DFT results

Q: What does PBEsol on HSE06 geometries give for a complex of substitutional Sc on the Zr site and substitutional F on the O site (Sc_Zr–F_O) in monoclinic zirconium dioxide (charge +1, spin 1/2, on the O site with 3 Zr at a mean 2.09 Å, about C1 symmetry, nucleus: Zr with 7 O at 2.04 to 2.26 Å, 2.26 Å from the atom with the most spin)?
A: The ⁹¹Zr nuclear quadrupole coupling constant (NQCC) is -35.5 MHz and the N↑ − N↓ in the atom's Voronoi cell is -0.011 electrons.